First-principles data

Compound & Symmetry & System & Theory & Result \\
\hline
Al3V & I4/mmm & cleavage on the (110) plane, tI8 D0₂₂, separation between atomic planes 1.32 Å apart, Al-only surface opposite a mixed V+Al surface & r2SCAN & surface broken bond density Db 55.1 per nm²; longitudinal elastic constant normal to the plane 323 GPa \\
VC & Fm-3m & cleavage on the (110) plane, vanadium and carbon in the top layer of each fracture surface, split between planes spaced 1.47 Å apart & r2SCAN & surface broken bond density Db 32.9 per nm² \\